DFT-LDA gives La substituting for Ba in BaSi2 (space group P4332) (1 in 8) (remark: doubtful: it includes the strain energy of another functional's geometry) a substitution energy E_sub of 0.1 eV.